* amorphous InGaZnO4 of low density (5.24 g/cm³), O atom (bonded to 1 In, 1 Ga and 1 Zn; 3.76 Å from the defect) at interstitial H (charge +1; as a hydroxyl; nearest metals Ga at 2.5 Å, Zn at 2.7 Å, In at 2.9 Å, Ga at 3.0 Å and In at 3.0 Å): LAK on r²SCAN geometries (remark: such values missed their lab check; a learned potential made the glass) NQCC C_Q for ¹⁷O 4.36 MHz
* cyclo[C(CHC)CHCHCHCH] adsorbed on Al-terminated RuAl(100): r²SCAN+rVV10//rev-vdW-DF2 (remark: the same calculation in rev-vdW-DF2 missed its lab check) reaction energy of formation from gaseous CH4 and gaseous H2 9.40 eV
* initially bare Si0.5Ge0.5(100), with buckled dimers (p(2×2)), after adsorbing 6.5 HF per nm², reaction HF(g) → HF(surface, split or whole), 1.23 nm² cell: RPA@PBEsol//r²SCAN+rVV10 (remark: r2SCAN+rVV10 missed its lab check on metals; a rebuilt layer, which a real surface needn't reach; one random arrangement of the alloy) average reaction energy from zero to this coverage -1.97 eV
* free-standing Hf0.5Zr0.5O2 slab (parent phase: tetragonal P42/nmc, orientation: (101), cation layers: 5), indexed on a 3.6 × 3.6 × 5.2 Å cell, Hf and Zr in alternate planes, with 2 H2O taken up on each face per 45 Å² cell: r²SCAN+rVV10 (remark: not checked against measurements; it may have no barrier to the lower form; only metastable) relative energy ΔE taking the bulk m-phase (P21/c) and isolated H2O at 0 K as zero 221.2 meV per cation, ΔE above the lowest-energy configuration found for the same film 13 meV per cation
* AlMe3 adsorbed on hydroxylated α-Al2O3(0001), with 5.1 terminal OH and 5.1 bridging OH per nm², coverage 0.73 per nm², intact: rev-vdW-DF2//r²SCAN+rVV10 (remark: not checked against measurements) adsorption energy relative to ½ Al2Me6 -0.77 eV
* slab model of the monoclinic HfO2 (001) surface (P21/c, free-standing, 8 cation layers), with 2 H2O taken up on each face per 26 Å² cell: r²SCAN+rVV10 (remark: the same calculation in HSE06 missed its lab check; sensitive to the arrangement of H; the k-mesh can miss a band edge) IP (bulk VBM, average of both sides) 6.29 eV
* reaction Si2* → 2 Si* on Si-terminated tetragonal MoSi2(112): harmonic transition-state theory on r²SCAN+rVV10//rev-vdW-DF2 (remark: the same calculation in rev-vdW-DF2 missed its lab check on barriers; the saddle has no imaginary mode on a rigid slab; the surface itself rearranges) log10 kb (s⁻¹ per site, unit coverages) at 300 °C 10.4
* TiN(111), with a full layer of O in the places of the next N, after adsorbing 3.2 F per nm², reaction HF(g) → F(surface) + 1/2 H2(g), 0.93 nm² cell: rev-vdW-DF2//r²SCAN+rVV10 (remark: not checked against measurements; a rebuilt layer, which a real surface needn't reach) average reaction energy from zero to this coverage -1.21 eV